Computed values

Ru(0001), with a quarter layer of O in hcp hollows (2×2), surface Ru atom (bonded to 9 Ru, and to F of the adsorbate; 1.2 Å below the adsorbate-free surface's top heavy atom; one of 2 alike) beside reacted F2 (split into 2 × F (on Ru)), coverage 0.99 per nm² / r2SCAN ΔSCF on r2SCAN+rVV10 geometries (remark: its lab check passed, but had no case like this; other products may be lower) / Ru 3d5/2 core-level binding energy relative to E_F (calibrated against one experimental peak): 280.04 eV / ΔBE(Ru 3d5/2) vs. the substrate peak: 0.05 eV / Ru 3d5/2 core-level shift excluding final-state screening, relative to the same line of the substrate: 0.13 eV / ΔBE_final(Ru 3d5/2) vs. substrate peak: -0.08 eV